r2SCAN meta-GGA gives Cs2PBr5 in I4mm a bulk modulus K of 10 GPa.
r2SCAN+rVV10 gives AlNa₃Te₃ in P2₁/c a bulk modulus K of 19 GPa.
r2SCAN meta-GGA gives hexagonal Laves phase Co₂Mg a bulk modulus K of 124 GPa.
r2SCAN+U predicts that FeNa₂KO₃ in Pnma has a bulk modulus K of 61 GPa.
r2SCAN meta-GGA gives Ca3MgTe4 in R-3m a bulk modulus K of 42 GPa.
r2SCAN meta-GGA predicts that MgNiSnO4 in P4122 has a bulk modulus K of 160 GPa.
r2SCAN meta-GGA gives BaLiN in Pnma a bulk modulus K of 44 GPa.
r2SCAN+U gives V₃Y₂O₉ in P2₁ a bulk modulus K of 162 GPa.
r2SCAN+U predicts that Ca3LaCr2Ti2O12 in Pm has a bulk modulus K of 192 GPa.
DFT (PBEsol) gives NiCoCaSi₂ in I4̄m2 a bulk modulus K of 118 GPa.
r2SCAN meta-GGA gives SnCdCu₂Se₃S in Cm a bulk modulus K of 63 GPa.
r2SCAN meta-GGA predicts that Pd₃SrSi in P4/nmm has a bulk modulus K of 106 GPa.